Pt3IrO8 (P63mc) / r²SCAN / average Bader charge of Pt 1.62 e / average Bader charge of Ir 1.78 e / average Bader charge of O -0.83 e
LaCoRhGa2 (P21/m) / r²SCAN / average Bader charge of La 1.53 e / average Bader charge of Co -0.52 e / average Bader charge of Rh -0.84 e / average Bader charge of Ga -0.08 e